Simulation summary

Q: What does r2SCAN give for S trapped at a vacancy of N in ZrN [Fm-3m] (S next to 6 Zr, including the vacancy's formation, S taken from S2 gas, removed N referred to the pure element) (remark: not checked against measurements)?
A: The solution energy without ZPE correction is 1.99 eV and the heat of solution with zero-point correction is 2.05 eV.

Q: What does rev-vdW-DF2 on r2SCAN+rVV10 geometries give for one NH3 molecule in Si₃₀B₈O₇₂ glass (a borosilicate with cation ratio B:Si = 4:15) (most stable location in one simulation box, center-to-nearest-atom distance in undisturbed glass: 2.13 Å, shortest contact: N···B 1.66 Å) (remark: not checked against measurements; the glass is a bond-switching model)?
A: The ΔE_sol (free gas → dissolved state, negative if exothermic) is -0.99 eV.

Task: estimate the r2SCAN result for the point defect Hf(Rh) in RhSi [Pnma] (remark: not checked against measurements; may not be converged with the cell's size).
Answer: defect formation energy of dissolved Hf, chemical potentials fixed by bulk Hf and bulk Rh 1.58 eV

Q: What does HSE06 on r2SCAN geometries give for an interstitial Ti impurity in hydrogenated silicon nitride dielectric (amorphous SiN:H, [H] = 20 at.%) (in the 0 charge state, mean over the most stable site of each cell) (remark: not checked against measurements; the glass is a bond-switching model; this method may prefer other sites)?
A: The solution energy referenced to the isolated Ti atom is -4.80 eV.

Q: What does RPBE on r2SCAN geometries give for the point defect Os(Si) in RuSi [Pm3̄m] (remark: not checked against measurements; may not be converged with the cell's size)?
A: The defect formation energy of dissolved Os, chemical potentials fixed by bulk Os and bulk Si is 3.86 eV.

Task: estimate the PBEsol on r2SCAN geometries result for Re on Ti's site in TiAl3 [I4/mmm] (remark: not checked against measurements).
Answer: defect formation energy of dissolved Re, chemical potentials fixed by bulk Re and bulk Ti 0.60 eV

Q: What does r2SCAN give for an extra Pt atom in organosilicate glass (SiCOH) with CH2 as a quarter of its bridges (charge -1, Fermi level at mid-gap, mean over cells' lowest sites) (remark: not checked against measurements; the glass is a bond-switching model)?
A: The solution energy referenced to bulk Pt is 4.01 eV and the solution energy referenced to the isolated Pt atom is -1.66 eV.

Q: What does PBEsol on rescaled r2SCAN geometries give for the point defect Bᵢ in WC [P6̄m2] (lowest-energy site, B coordinated by 3 C, B from B₂H₆ with H₂ released) (remark: not checked against measurements)?
A: The solution energy without ZPE correction is 0.77 eV and the solution energy E_sol with r²SCAN ZPE is 0.47 eV.